First-principles data

## NH3* on tmm-precovered Ru(10-15) (2.2 tmm/nm²), 1.35 nm² cell, tmm: trimethylenemethane
RPBE//rev-vdW-DF2 results
remark: the same calculation in rev-vdW-DF2 missed its lab check on clean surfaces; the layer rearranges into a lower form than its reference; the layer has a lower arrangement that the search missed; the search may have missed a lower arrangement of the layer
adsorption energy E_ads (negative = bound): -0.49 eV
change in adsorption energy relative to the clean surface (positive = weaker binding): 0.36 eV

## CH3 precursor or reactant on an unpassivated monoclinic ZrO2(-111) surface, coverage 0.75 per nm², intact
rev-vdW-DF2//r2SCAN+rVV10 results
remark: not checked against measurements
adsorption energy (negative if bound): -0.45 eV